Computed values

[PBEsol on HSE06 geometries] 3C-SiC [F-43m], W on Si's site, 3C polytype, charge +1, spin 1/2, about D2d symmetry, nucleus: Si with 4 C at 1.88 to 1.89 Å, 6.18 Å from the atom with the most spin, mean of 8 alike (remark: not a gapped ground state in this method): spin density integrated over the atom's Voronoi cell = 0.003 electrons
[PBEsol on HSE06 geometries] o-HfO₂ [Pca2₁], defect pair of a F dopant on an O site and a Zr dopant on a Hf site (F_O–Zr_Hf), charge 0, spin 1/2, on the O site with 3 Hf at a mean 2.10 Å, about C1 symmetry, nucleus: Zr with 6 O at 2.10 to 2.38 Å and 1 F at 2.21 Å, part of the defect and with the most spin (remark: the electron may be partly the host's own): spin density integrated over the atom's Voronoi cell = 0.395 electrons